DFT (r2SCAN) gives the (100) facet of B3Ba2CaN6NaSr in C2/m an ionization potential of 4.13 eV.

r²SCAN+rVV10 predicts that the (100) facet of AlMoNbO6 in Cmmm has an ionization potential of 5.19 eV.

DFT (r2SCAN) gives the (010) facet of Al2Se3 in Cc an ionization potential of 5.91 eV.

r²SCAN+rVV10 predicts that the (11-20) facet of Cd2STe in P3m1 has an ionization potential of 5.53 eV.

DFT (r2SCAN) predicts that the (110) facet of BeMgS2 in Pna21 has an ionization potential of 6.97 eV.

r²SCAN+D4 gives the (0001) facet of GeSe3Tb in R-3 (remark: 4f levels left out) an ionization potential of 6.52 eV.

DFT (r2SCAN) predicts that the (011) facet of LiO6SbY2 in P21/c has an ionization potential of 5.44 eV.

DFT (r2SCAN) gives the (100) surface of CaAl2O4 in Fd-3m an ionization potential of 5.41 eV.

DFT (r2SCAN) gives the (102) facet of BeMgTe2 in I-42d an ionization potential of 5.76 eV.

DFT (r2SCAN) predicts that the (0001) facet of Al2S3 in R-3c has an ionization potential of 7.31 eV.

DFT (r2SCAN) predicts that the (102) facet of AlGa3P4 in I-42m has an ionization potential of 5.67 eV.

DFT (r2SCAN) gives the (10-10) facet of Al3C3Sc in P63/mmc an ionization potential of 4.05 eV.